1. Nb₂Mo₂O₁₁ in R3̄m: PBE+D3(BJ) mass per unit volume 3.910 g/cm3, mean NN distance 1.812 angstrom, unit-cell parameter a 5.672 angstrom, c-axis lattice parameter 25.32 angstrom, average nearest-neighbor distance at the 6-coordinate Nb site 1.982 angstrom